We ran r²SCAN on orthorhombic TiGa2 in Cmmm (remark: doubtful: it includes the strain energy of another functional's geometry) and found that its E_f is -0.5 eV/atom.

We ran RPA@PBEsol on trigonal Co2NiSi2 in P3m1 (remark: doubtful: it includes the strain energy of another functional's geometry) and found that its E_f is 0.0 eV/atom.

When trigonal K2SrMnV2O8 in P-3m1 is calculated with N12 (remark: doubtful: it includes the strain energy of another functional's geometry), the E_f is -2.2 eV/atom.

When tetragonal CoPt6Al in P4/mmm is calculated with TM (remark: doubtful: it includes the strain energy of another functional's geometry), the E_f is -0.4 eV/atom.

When tetragonal AgCuInGaSe4 in I-4 is calculated with r²SCAN, the E_f is -0.6 eV/atom.

We ran PET-OMat-S (machine-learned potential) on TiMnAs in P-62m and found that its E_f is -0.7 eV/atom.

When tetragonal Ag4CuAuBi2Te8 in I-4m2 is calculated with MS-B86bl (remark: doubtful: it includes the strain energy of another functional's geometry), the E_f is 0.0 eV/atom.

We ran GGA-PBEsol on monoclinic Ag4SiCS6 in Pm and found that its E_f is -0.1 eV/atom.

We ran PET-OMat-S+D3(BJ) (machine-learned potential) on tetragonal ordered Mg0.5Cd0.25Zn0.25Te in I-42m and found that its E_f is -0.6 eV/atom.

When orthorhombic CdSiAs2 (cadmium silicon arsenide) in Amm2 is calculated with GGA-PBEsol, the E_f is 0.0 eV/atom. When CdSiAs2 (I-42d) is measured, the formation enthalpy is -74.5 kJ/mol.

We ran HSE06+D3(BJ) on monoclinic ordered Ga2SSe1.5Te0.5 in Pm (remark: doubtful: it includes the strain energy of another functional's geometry) and found that its E_f is -0.6 eV/atom.

We ran r²SCAN on LuNiIn2 in Cmcm (remark: doubtful: it includes the strain energy of another functional's geometry) and found that its E_f is -0.5 eV/atom.

We ran GGA-PBEsol on triclinic FeVSb2O8F2 in P-1 and found that its E_f is -1.6 eV/atom.

We ran r²SCAN+SOC on trigonal WMo5N3 in P3m1 and found that its E_f is -0.3 eV/atom.

When monoclinic ordered BaNa2SnSe0.5S2.5Te in Cm is calculated with GGA-PBEsol, the E_f is -1.1 eV/atom.

When tetragonal Hf2Ir2CoNiAl2 in P-4m2 is calculated with r²SCAN, the E_f is -0.9 eV/atom.

We ran PET-OMat-S (machine-learned potential) on TiPdAl in P63/mmc and found that its E_f is -0.7 eV/atom.

We ran LAK on orthorhombic CoReS4 in Cmmm (remark: doubtful: it includes the strain energy of another functional's geometry) and found that its E_f is -0.2 eV/atom.

When monoclinic ordered Ge0.2Si0.8C in Cm is calculated with TPSS (remark: doubtful: it includes the strain energy of another functional's geometry), the E_f is -0.2 eV/atom.

When tetragonal K3Au2Br5 in I4/mmm is calculated with r²SCAN, the E_f is -1.1 eV/atom.

When orthorhombic Ca8Zn6AlCd in Cmmm is calculated with SevenNet-l3i5 (machine-learned potential), the E_f is -0.2 eV/atom.

When monoclinic ordered MgS0.25Se0.5Te0.25 in C2 is calculated with SCAN (remark: doubtful: it includes the strain energy of another functional's geometry), the E_f is -1.4 eV/atom.

When trigonal CaSiSeO6 in P312 is calculated with r²SCAN, the E_f is -2.1 eV/atom.

When tetragonal VPO5 (vanadium oxyphosphate) in P4/nmm is calculated with LDA (remark: doubtful: it relaxed to a cell whose proportions differ from the given one's by over 8%), the E_f is -2.6 eV/atom. Experiment gives VPO5 (phase not stated) a formation enthalpy of -1658.5 kJ/mol, or -2.4556 eV/atom (298 K).